formula  system  functional  remark  result
amorphous In-Ga oxide (In:Ga = 1:5)  O atom (bonded to 2 In and 2 Ga at 1.89 to 2.26 Å), defect-free, quenched sample 2  LAK on r2SCAN geometries  such values missed their lab check; a learned potential made the glass  ¹⁷O QCC (C_Q) -2.10 MHz
near-interfacial N-DB (backed by 2 Si, H added) in the Si₄O₅N₂/Si(001) stack  a-Si₄O₅N₂ side of interface 2, d = 3.7 Å  r2SCAN  one site in one model; a lower structure may be missing; not checked against measurements  hydrogen binding energy referenced to the free atom for a Fermi level at the silicon valence band edge (positive when bound) 4.78 eV; E_b vs. free H atom (E_F at Si midgap, positive if bound) 4.40 eV; binding energy referenced to a single H atom in vacuum (n-type limit with E_F at the Si CBM, positive for exothermic binding) 4.02 eV
gas-phase ligand exchange between IrF₆ and Al(C₂H₅)₃ to form Ir(C₂H₅)F₅ and Al(C₂H₅)₂F  -  PW6B95-D3(BJ)//ωB97X-D3(BJ)  not checked against measurements; strong spin-orbit coupling is left out  transition-state enthalpy at 298 K (relative to the separated reactants, quartet path, step 2 of 2) -240.5 kJ/mol
monoclinic (P21/c) ZrO2 with Ce on 6.25% of the cation sites  clamped to the polar phase's (001) plane at +1% biaxial strain, in its own lowest orientation, one quasi-random Zr30Ce2O64 cell  r2SCAN+rVV10  not checked against measurements  shortest cell edge in the pseudocubic setting 5.139 Å; b_pc (a_pc ≤ b_pc ≤ c_pc) 5.256 Å; pseudocubic long-axis length 5.341 Å